crystal	space group	case	functional	calculated bandgap [eV]
B8P6SbAs	No. 38	-	evGW0@PBEsol	1.65
NbPd2Al3	No. 123	-	MS-PBEl	0.00
Y3Pd2Al	No. 123	(101)-oriented surface, 9.9 Å thick	GGA-PBEsol	0.00
Al2Se3	-	(110) film, about 7 Å thick	GGA-PBEsol	2.22
Cs2HfCl4Br2	C2/m	(010) surface, 14.7 Å film	HSE	4.94
Sr5Sn2	C2/c	(001) surface, 8.4 Å film	HSE	0.26
In2AlNP2	No. 44	(100)-oriented surface, 9.4 Å thick	HSE	1.48
CaRhAsF	No. 129	(100)-oriented surface, 10.0 Å thick	HSE	0.00
HfTi2C2N	No. 156	(11-20)-oriented surface, 6.2 Å thick	HSE	0.00
Ba4Ca2FeRuSe12	No. 12	-	HSE	1.21
CaSn2Te3	-	film with its surfaces parallel to the (001) planes, approximately 13 Å thick, {110} in cubic notation, with selenium replacing the outermost tellurium	HSE	1.13
TiTa2Nb2	No. 12	(110)-oriented surface, 13.0 Å thick	HSE	0.00